We ran r2SCAN on substitutional B on the Ga site at the As-core 90° Shockley partial in gallium arsenide (GaAs) (F-43m) (Burgers vector 1/6⟨112⟩, line along ⟨110⟩, glide plane (111), core structure: glide set, with the double-period reconstruction, one defect per 16.0 Å of line) and found that its nearest-neighbour distance of B in the bulk, charge state 0 is 2.17 Å, its net charge on the boron atom from Löwdin population analysis, for the bulk defect with total charge 0 is -0.37 e and its bulk defect relaxation volume (q = 0) is -21.4 Å³.